First-principles data

HSE06 gives the B–Ge complex (BC–GeSi) in 4H-carborundum (4H polytype, charge 0, spin 1/2, on the hexagonal site of Si and the quasi-cubic site of C, about C1 symmetry, nucleus: C with 4 Si at 1.89 Å, 6.2 Å from the atom with the most spin) a smallest-magnitude principal value of the ¹³C hyperfine tensor of -0.83 MHz, a principal ¹³C hyperfine coupling constant of intermediate magnitude of -0.90 MHz, a largest-magnitude principal value of the ¹³C hyperfine tensor of 19.9 MHz and a core contribution to A_iso(¹³C) of -7.95 MHz.

HSE06 gives the O–O complex (OC–OC) in C (carbon) [Fd3̄m] (charge -1, spin 1/2, about Cs symmetry, nucleus: C with 3 C at 1.46 to 1.47 Å, 4.36 Å from the atom with the most spin) a smallest-magnitude principal value of the ¹³C hyperfine tensor of 13.0 MHz, a principal ¹³C hyperfine coupling constant of intermediate magnitude of 13.0 MHz, a largest-magnitude principal value of the ¹³C hyperfine tensor of 31.7 MHz and a core contribution to A_iso(¹³C) of -7.08 MHz.